## monoclinic ZrO<sub>2</sub> (P2<sub>1</sub>/c), substitutional technetium on the zirconium site, charge 0, spin 3/2, about C1 symmetry, nucleus: Zr with 7 O at 2.06 to 2.29 Å, 3.36 Å from the atom with the most spin
PBEsol on HSE06 geometries results
remark: hardly checked against measurements for such a metal; the isotropic part is numerically unsure by about 3 MHz; the isotropic part lacks core polarization
isotropic component of the ⁹¹Zr hyperfine tensor: -5.16 MHz